First-principles data

TaTiN2 (space group P321) was studied in DFT (PBEsol), where its bulk modulus B equals 290 GPa. Within PET-OMat-S (machine-learned potential), AgBSe2 (space group C2/m) is found to have a bulk modulus B of 41 GPa. Within PET-OMat-S (machine-learned potential), Be3Se3TeZn (space group Pm) is found to have a bulk modulus B of 62 GPa. Ga3Hg3I3Se2Te (space group P31m) was studied in rVV10, where its bulk modulus B equals 25 GPa. Within PET-OMat-S (machine-learned potential), TiW3CN3 (space group Pmm2) is found to have a bulk modulus B of 344 GPa. Within HSE12s, NiCu2Al (space group F-43m) is found to have a bulk modulus B of 144 GPa. Within DFT (PBEsol), PtZn2Zr (space group F-43m) is found to have a bulk modulus B of 153 GPa. AlBiClS4Sb (space group Cm) was studied in HSE06+D3(BJ), where its bulk modulus B equals 43 GPa.